| Compound | System | Functional | Remark | Result |
|---|---|---|---|---|
| the reaction Mo(N(CH3)2)3(NH2)* + H* → Mo(N(CH3)2)2(NH2)* + HN(CH3)2* on Mo/N-terminated β-Mo2N(001) | - | rev-vdW-DF2 | this method puts whole depositions too far uphill | reaction energy for separately adsorbed reactants and products -0.06 eV |
| CH2CCH(ads) → CHCCH(ads) + H(ads) on RuAl(110) with mixed Al/Ru termination | - | RPBE//rev-vdW-DF2 | not checked against measurements | reaction energy for separately adsorbed reactants and products 0.28 eV |
| the reaction cyclo[C(CH3)N(CH3)SiHN(CH3)]* → SiHN(C(CH3)(NCH3))(CH3)* on Ni(111) | - | rev-vdW-DF2 | not checked against measurements | reaction energy for separately adsorbed reactants and products -0.37 eV |
| β-Si3N4(0001) with surface densities of 6.0 NH2/nm² and 6.0 NH/nm² | etch step (*N)2Si(OH)2 + H3PO4(g) → (*N)Si(OH)2(OPO(OH)2)···*NH (H3PO4 adding across the Si-N back bond; once the site has reacted with 1 H2O; the site also has a dative bond to *NH2), cell area 1.50 nm² | RPBE//r2SCAN+rVV10 | not checked against measurements; other bonds change too | reaction energy ΔE = E(product) − E(separated reactants), most favorable site found -1.53 eV |
| the reaction cyclo[C(CH2CH3)(SiCl2)CHCHCHCH]* → cyclo[C(CH2CH3)(SiCl)CHCHCHCH]* + Cl* on Co/Si-terminated CoSi2(110) | - | RPBE//rev-vdW-DF2 | not checked against measurements | reaction energy for separately adsorbed reactants and products -0.16 eV |
| hydroxylated monoclinic HfO2(-111), with 2.3 terminal OH and 2.3 bridging OH per nm² | reaction O-TaCl4* + H2O → O-TaCl3(OH)* + HCl (co-reactant's ligand exchange; following O-H* + TaCl5 → O-TaCl4* + HCl; the grafted Ta is bonded to two O of the surface), 1.31 nm² cell | HSE06-D3(BJ)//r2SCAN+rVV10 | not checked against measurements; the reference surface relaxed to a lower form; the surface rearranged as it relaxed | energy of the separated products relative to the separated reactants 0.19 eV; net energy change from isolated reactants to isolated products at the most favorable site examined -0.22 eV |
| reaction SiBr* + H* → HBr* + Si* on Si/Ti-terminated C54-TiSi2(131) (axes a < b < c) | - | rev-vdW-DF2 | not checked against measurements | reaction energy for separately adsorbed reactants and products 0.27 eV |
| otherwise clean Si(001)-2×1, with its top three layers of Ge | reaction Cl* + H* → HCl(g) (recombinative desorption) at the two atoms of one dimer (Ge-Cl and Ge-H), surface supercell of 2.36 nm² | HSE06-D3(BJ)//r2SCAN+rVV10 | not checked against measurements | reaction energy with products still adsorbed 1.53 eV; desorption energy of the gaseous product 0.34 eV |
| C2H2* → 2 CH* on Al-terminated NiAl(100) | - | rev-vdW-DF2 | not checked against measurements | reaction energy for separately adsorbed reactants and products -0.11 eV |
| dissociation of adsorbed CO into adsorbed C and O atoms on Rh(211) with 9.4 preadsorbed CO per nm² | A = 1.07 nm² | r2SCAN+rVV10//rev-vdW-DF2 | not checked against measurements; the slab's lower magnetic state isn't used | reaction energy for separately adsorbed reactants and products 0.93 eV |
| the reaction Al(CH3)3I* → Al(CH3)2I* + CH3* on Al/Cu-terminated θ-CuAl2(101) | - | optB88-vdW//rev-vdW-DF2 | this method puts whole depositions too far uphill; an adsorbate has partly split | reaction energy for separately adsorbed reactants and products -0.49 eV |
| SiBr2I2* scission to SiBrI2* + Br* on Si-terminated ZrSi2 (021) (axis convention c < a < b) | - | RPBE//rev-vdW-DF2 | not checked against measurements | reaction energy for separately adsorbed reactants and products -1.07 eV |
| dissociation of adsorbed CH3OH to adsorbed CH3 and OH on the Ru(0001) surface with C2H5 preadsorbed at a coverage of 5.9 nm⁻² | A = 1.02 nm² | rev-vdW-DF2 | not checked against measurements | reaction energy for separately adsorbed reactants and products -0.11 eV |
| reaction Cu(acac)2* → Cu(CH3C(O)CHC(CH2)O)(acac)* + H* on Al/Cu-terminated η2-CuAl(001) (axes b < c < a) | acac: acetylacetonate | optB88-vdW//rev-vdW-DF2 | this method puts whole depositions too far uphill | reaction energy for separately adsorbed reactants and products -0.86 eV |
| amorphous Si28B6P4O75 (BPSG, 3 B : 2 P : 14 Si) | reaction Si-O + HBr → Si-Br + H-O of one molecule with one Si-O bond, single 1.62 Å bond picked for low TS energy, attacked Si 4-fold coordinated by O, leaving O 2-fold coordinated by Si, bond angle at that O 137° | r2SCAN+rVV10 | this method missed its lab check on reaction energies; the glass is a bond-switching model | product-state energy with the free molecule plus empty glass as the zero of energy (negative = more stable) 0.69 eV |
| breakup of surface-bound SiCH3 into surface-bound CH3 and Si fragments on (0001)-oriented, Si/Ti-terminated Ti5Si3 | - | RPBE//rev-vdW-DF2 | not checked against measurements; the program warned about an electronic state | reaction energy for separately adsorbed reactants and products -0.33 eV |
| the reaction SiFI* → SiF* + I* on Si-terminated Mo5Si3(110) | - | r2SCAN+rVV10//rev-vdW-DF2 | not checked against measurements | reaction energy for separately adsorbed reactants and products -0.59 eV |
| the reaction SiH2Cl2* → SiH2Cl* + Cl* on Si-terminated IrSi(011) (axes b < a < c) precovered with 7.6 Si per nm² | 1.57 nm² cell | rev-vdW-DF2 | not checked against measurements; the surface itself rearranges | reaction energy for separately adsorbed reactants and products -0.92 eV |
| surface reaction IrO(hfac)(ads) → IrO(ads) + hfac(ads) on Ir(100) | hfac: hexafluoroacetylacetonate | RPBE//rev-vdW-DF2 | this method puts whole depositions too far uphill | reaction energy for separately adsorbed reactants and products -1.46 eV |
| cyclo[CCCHCHCH]* → CCHCHCHC* on Pt(111) | - | RPBE//rev-vdW-DF2 | not checked against measurements | reaction energy for separately adsorbed reactants and products -1.26 eV |
| reaction CO* → C* + O* on Al-terminated γ-TiAl(110) precovered with 17.5 Al per nm² | A = 1.37 nm² | RPBE//rev-vdW-DF2 | not checked against measurements | reaction energy for separately adsorbed reactants and products -1.71 eV |
| non-crystalline Ta3N5 | reaction Ta-N + H2S → Ta-SH + H-N of one molecule with one Ta-N bond, lowest among the bonds of this kind examined | r2SCAN on r2SCAN+rVV10 geometries | the same calculation in r2SCAN+rVV10 missed its lab check on reaction energies; a learned potential made the glass; the search is unsure in glasses with a metal; the attacked bond doesn't fully break | product-state energy with the free molecule plus empty glass as the zero of energy (negative = more stable) 0.13 eV |
| reaction C2H6* → 2 CH3* on Sc/Si-terminated ScSi(010) (axes c < a < b) | - | rev-vdW-DF2 | not checked against measurements | reaction energy for separately adsorbed reactants and products -0.08 eV |
| Si3H8* → SiH3SiHSiH3* + H* on CoSi(100) (Co/Si-terminated) with 3.2 nm⁻² of preadsorbed N,N'-dimethylacetamidinate | 1.56 nm² cell, Me-amd: N,N'-dimethylacetamidinate | r2SCAN+rVV10//rev-vdW-DF2 | not checked against measurements; it may split as it lands; the layer rearranges into a lower form than its reference; the layer has a lower arrangement that the search missed; the slab's lower magnetic state isn't used | reaction energy for separately adsorbed reactants and products 0.37 eV |